FeCd₂GeO₄ in P1, T = 300 K by r²SCAN+U => median mean free path (MFP) of heat-conducting phonons 10 nm, v_median of heat-carrying phonons 2.2 km/s, median phonon scattering time for heat-carrying modes 4.0 ps
Os₂ThSi₂ in I4/mmm by r²SCAN => square root of the c-axis mean-square displacement (MSD) of Th at 298 K 0.070 Å, rms vibrational amplitude of thorium in a direction perpendicular to c at 298 K 0.070 Å, square root of the c-axis mean-square displacement (MSD) of Os at 298 K 0.064 Å, rms vibrational amplitude of osmium in a direction perpendicular to c at 298 K 0.051 Å, square root of the c-axis mean-square displacement (MSD) of Si at 298 K 0.066 Å, rms vibrational amplitude of silicon in a direction perpendicular to c at 298 K 0.062 Å